- Na3Ba3As2Bi (P-62m): MACE-MPA-0+D3(BJ) (machine-learned potential) (remark: without LO-TO splitting) highest phonon wavenumber at q = 0 (without LO–TO splitting) 174 cm-1
- Co2RhAl (P4/mmm): HSE06 hybrid DFT (remark: without LO-TO splitting) highest phonon wavenumber at q = 0 (without LO–TO splitting) 311 cm-1
- Ni7Ag4 (C2/m): EAM (force field) (remark: without LO-TO splitting) highest phonon wavenumber at q = 0 (without LO–TO splitting) 261 cm-1
- EuCo2Sb2 (I4/mmm): SevenNet-l3i5 (machine-learned potential) (remark: without LO-TO splitting) highest phonon wavenumber at q = 0 (without LO–TO splitting) 191 cm-1
- C10H8I2N2Pt (C2/c), at 2 GPa: r2SCAN+D3(BJ) (remark: without LO-TO splitting) highest phonon wavenumber at q = 0 (without LO–TO splitting) 3216 cm-1
- MgTi3Ni4 (R-3m): SevenNet-0 (machine-learned potential) (remark: without LO-TO splitting) highest phonon wavenumber at q = 0 (without LO–TO splitting) 276 cm-1
- Cd6BeS3Te4 (R3m): PET-MAD-S 1.6 (machine-learned potential) (remark: without LO-TO splitting) highest phonon wavenumber at q = 0 (without LO–TO splitting) 458 cm-1
- LiBa2O6Br (Fm-3m): MACE-MPA-0 (machine-learned potential) (remark: without LO-TO splitting) highest phonon wavenumber at q = 0 (without LO–TO splitting) 571 cm-1
- Sc6Co2Ru3 (Immm): SevenNet-l3i5 (machine-learned potential) (remark: without LO-TO splitting) highest phonon wavenumber at q = 0 (without LO–TO splitting) 251 cm-1
- Ba4CuO5 (I4/m): MACE-MPA-0 (machine-learned potential) (remark: without LO-TO splitting) highest phonon wavenumber at q = 0 (without LO–TO splitting) 347 cm-1
- rubidium ferrate (Rb2FeO4) (Cmcm): PET-OMat-S (machine-learned potential) (remark: without LO-TO splitting) highest phonon wavenumber at q = 0 (without LO–TO splitting) 842 cm-1
- TiCoP (F-43m): DFT-LDA (remark: without LO-TO splitting) highest phonon wavenumber at q = 0 (without LO–TO splitting) 350 cm-1
- MgIn2P2 (P63/mmc): PET-OMAD-S (machine-learned potential) (remark: without LO-TO splitting) highest phonon wavenumber at q = 0 (without LO–TO splitting) 276 cm-1
- Y4Co2Sn5 (C2/m): SevenNet-0 (machine-learned potential) (remark: without LO-TO splitting) highest phonon wavenumber at q = 0 (without LO–TO splitting) 199 cm-1
- SrZn5Bi4 (P-3m1): SevenNet-l3i5 (machine-learned potential) (remark: without LO-TO splitting) highest phonon wavenumber at q = 0 (without LO–TO splitting) 133 cm-1
- CoNiCu (I4mm): EAM (force field) (remark: without LO-TO splitting) highest phonon wavenumber at q = 0 (without LO–TO splitting) 270 cm-1
- Mg2HgSSe2 (Cmc21): SevenNet-l3i5 (machine-learned potential) (remark: without LO-TO splitting) highest phonon wavenumber at q = 0 (without LO–TO splitting) 317 cm-1
- BaAg2ZnSn (Imm2): PET-MAD-S 1.6 (machine-learned potential) (remark: without LO-TO splitting) highest phonon wavenumber at q = 0 (without LO–TO splitting) 148 cm-1
- Cd2Hg2STe3 (R3m): SevenNet-l3i5 (machine-learned potential) (remark: without LO-TO splitting) highest phonon wavenumber at q = 0 (without LO–TO splitting) 235 cm-1
- C6H8N2O2 (P21/c), at 4.5 GPa: rVV10 (remark: without LO-TO splitting) highest phonon wavenumber at q = 0 (without LO–TO splitting) 3122 cm-1
- ordered CdSe0.5Te0.5 (P-4m2): Stillinger-Weber (force field) (remark: without LO-TO splitting) highest phonon wavenumber at q = 0 (without LO–TO splitting) 242 cm-1
- CaCu2Al (R-3m): DFT (PBEsol) (remark: without LO-TO splitting) highest phonon wavenumber at q = 0 (without LO–TO splitting) 342 cm-1
- Au4GeSb3 (Pm-3m): r2SCAN meta-GGA (remark: without LO-TO splitting) highest phonon wavenumber at q = 0 (without LO–TO splitting) 144 cm-1
- Ga5AlN4Sb2 (P3m1): PET-OMAD-S (machine-learned potential) (remark: without LO-TO splitting) highest phonon wavenumber at q = 0 (without LO–TO splitting) 669 cm-1
- MoCr2C (Cmcm): PET-OMat-S (machine-learned potential) (remark: without LO-TO splitting) highest phonon wavenumber at q = 0 (without LO–TO splitting) 588 cm-1
- SrCu2GeSe4 (I-42m): DFT (PBEsol) (remark: without LO-TO splitting) highest phonon wavenumber at q = 0 (without LO–TO splitting) 276 cm-1
- AgBi2S3F (P21/m): PET-MAD-S 1.6 (machine-learned potential) (remark: without LO-TO splitting) highest phonon wavenumber at q = 0 (without LO–TO splitting) 299 cm-1
- C7H13Cl2N (P212121): r2SCAN+D3(BJ) (remark: without LO-TO splitting) highest phonon wavenumber at q = 0 (without LO–TO splitting) 3139 cm-1
- Ag3Sb2 (Ibam): DFT (PBEsol) (remark: without LO-TO splitting) highest phonon wavenumber at q = 0 (without LO–TO splitting) 181 cm-1
- ScAgHfSe4 (Imma): PET-OMat-S (machine-learned potential) (remark: without LO-TO splitting) highest phonon wavenumber at q = 0 (without LO–TO splitting) 257 cm-1
- Sr4Si3O10 (I4/mmm): SevenNet-0 (machine-learned potential) (remark: without LO-TO splitting) highest phonon wavenumber at q = 0 (without LO–TO splitting) 646 cm-1
- MgHg4S5 (P63mc): SevenNet-0+D3(BJ) (machine-learned potential) (remark: without LO-TO splitting) highest phonon wavenumber at q = 0 (without LO–TO splitting) 327 cm-1